Compound  Space group  System  Method  Calculated band gap [eV]
W-Cr-Ni compound WCrNi₆  Pmm2  uniaxial strain ε = -1% along [010]  PBEsol+DMFT  0.0